dissociative electron attachment to gas-phase SbFCl₂ yielding Cl⁻ and SbFCl
functional: B2GP-PLYP-D3(BJ)//ωB97X-D3(BJ)
remark: not checked against measurements
reaction threshold energy from thermochemistry at 0 K: -0.07 eV

gas-phase reaction SiCl(CH3)3 + SiH3OH → Si(CH3)3(OSiH3) + HCl, second reactant: a molecular model of a lone silanol, in its smallest model; surface modeled: silica
functional: ωB97X-D3(BJ)
Si-O distance (new bond, first product): 1.66 Å
BO_Mayer(Si–O) of the new bond in product 1: 1.06
Hirshfeld (stockholder) charge on the silicon atom at the site of reaction in the first product: 0.46 e
interatomic distance R(H-Cl) of the newly created bond in the second product: 1.28 Å
Mayer bond order (MBO) of the newly formed H–Cl bond in the second product: 0.99

gas-phase reaction ZnCl(NMe2) → ZnHCl + MeN=CH2
functional: ωB97M(2)//PBE0-D3(BJ)
remark: not checked against measurements
reaction enthalpy at 298 K: 91.0 kJ/mol

gas-phase dissociative ionization e⁻ + Nb(O)Me → NbO⁺ + CH3 + 2 e⁻
functional: B2GP-PLYP-D3(BJ)//ωB97X-D3(BJ)
remark: not checked against measurements
reaction threshold energy from thermochemistry at 0 K: 9.67 eV

a-In-Zn-O (In:Zn = 2:1) containing an O_i defect, at a site where it rests at charge 0 as a peroxide ion, with O bonded to In at 2.26 Å, In at 2.31 Å, In at 2.34 Å, and O bonded to In at 2.22 Å, In at 2.33 Å, Zn at 2.47 Å, Fermi level at the conduction band minimum, against ½O2
functional: DD-PBE0
remark: a learned potential made the glass; not checked against measurements, and a related check on crystals missed; a single hole may be bound too weakly; one site in one model
charged-state formation energy (q = -1): 0.03 eV

gaseous Ir(allyl), name: (allyl)iridium
functional: ωB97M-V without VV10//ωB97X-D3(BJ)
μ_tot: 1.14 D

oxygen vacancy in amorphous In–Ga–O (In:Ga = 1:2), sample of 32 electron-trapping sites, Fermi energy at the conduction band edge
functional: DD-PBE0
remark: a learned potential made the glass; not checked against measurements
site fraction with stable q = 0: 81 %
site fraction with stable q = +2: 19 %

bare Mo(110), one impact of a neutral 25 eV Cl atom, incident along the normal, on a line that passes 0.87 Å from Mo at the top and 0.84 Å from Mo 2.1 Å below the top, slab at 0 K, depths below the host's highest atom, negative above it
functional: r2SCAN molecular dynamics
remark: one trajectory, not a mean
kinetic energy of the target slab 0.7 fs into the simulation: 0.00 eV
kinetic energy of the target slab 5.9 fs into the simulation: 0.00 eV
kinetic energy of the target slab 10.9 fs into the simulation: 0.01 eV
kinetic energy of the target slab 16.1 fs into the simulation: 0.07 eV
kinetic energy of the target slab 20.6 fs into the simulation: 2.89 eV
kinetic energy of the target slab 24.3 fs into the simulation: 8.43 eV